Calculated properties

[HSE06 on r2SCAN geometries] amorphous oxide with a metal composition of In:Ga:Zn = 3:1:2, In atom (bonded to 5 O at 2.08 to 2.16 Å), non-defective cell, melt-quench realization 1 (remark: such values missed their lab check, which had only other elements; a learned potential made the glass): quadrupole coupling C_Q of ¹¹⁵In = -233 MHz
[r2SCAN with semicore states] amorphous oxide with a metal composition of In:Ga:Zn = 1:4:1, In atom (bonded to 5 O at 2.03 to 2.27 Å) (the higher in coupling of 2 such), non-defective cell, melt-quench realization 2 (remark: such values missed their lab check, which had only other elements; a learned potential made the glass): quadrupole coupling C_Q of ¹¹⁵In = -286 MHz
[HSE06 on r2SCAN geometries] amorphous form of In2O3, In atom (bonded to 6 O at 2.11 to 2.24 Å), non-defective cell, melt-quench realization 3 (remark: such values missed their lab check, which had only other elements; a learned potential made the glass): quadrupole coupling C_Q of ¹¹⁵In = 110 MHz
[HSE06 on r2SCAN geometries] a-InGaZnO4 at a low density of 4.75 g/cm³, In atom (bonded to 5 O; 3.35 Å from the defect) at an O vacancy (charge +2; the missing O was bonded to 1 In, 1 Ga and 1 Zn; nearest metals Ga at 2.1 Å, In at 2.5 Å, Zn at 2.5 Å, In at 3.3 Å and Ga at 3.4 Å) (remark: such values missed their lab check, which had only other elements; a learned potential made the glass): quadrupole coupling C_Q of ¹¹⁵In = -149 MHz
[LAK on r2SCAN geometries] amorphous oxide with a metal composition of In:Ga:Zn = 2:1:2, In atom (bonded to 6 O and 1 H; to 6 O without the defect; 1.94 Å from the defect) at interstitial H (charge -1; as H on metal; nearest metals Ga at 1.7 Å, In at 1.9 Å, In at 3.0 Å, Ga at 3.0 Å and In at 3.2 Å) (remark: such values missed their lab check, which had only other elements; a learned potential made the glass; usually not the lowest form at this charge): quadrupole coupling C_Q of ¹¹⁵In = 139 MHz
[LAK on r2SCAN geometries] amorphous In-Ga-Zn oxide (In:Ga:Zn = 1:3:2), In atom (bonded to 6 O at 2.08 to 2.28 Å), defect-free, quenched sample 3 (remark: such values missed their lab check, which had only other elements; a learned potential made the glass; the sign means little, as η is near 1): quadrupole coupling C_Q of ¹¹⁵In = -170 MHz
[LAK on r2SCAN geometries] amorphous oxide with a metal composition of In:Ga:Zn = 2:2:1, In atom (bonded to 5 O; 3.48 Å from the defect) at interstitial H (charge -1; as H on metal; nearest metals Ga at 1.8 Å, In at 2.0 Å, In at 2.7 Å, In at 3.0 Å and Ga at 3.0 Å) (remark: such values missed their lab check, which had only other elements; a learned potential made the glass; usually not the lowest form at this charge): quadrupole coupling C_Q of ¹¹⁵In = 125 MHz
[HSE06 on r2SCAN geometries] amorphous oxide with a metal composition of In:Ga:Zn = 5:1:3, In atom (bonded to 6 O; 2.69 Å from the defect) (the higher in coupling of 2 such) at interstitial H (charge +1; as a hydroxyl; nearest metals Zn at 2.2 Å, Ga at 2.5 Å, In at 2.7 Å, In at 2.7 Å and In at 2.7 Å) (remark: such values missed their lab check, which had only other elements; a learned potential made the glass; the structure isn't a minimum in HSE06): quadrupole coupling C_Q of ¹¹⁵In = 237 MHz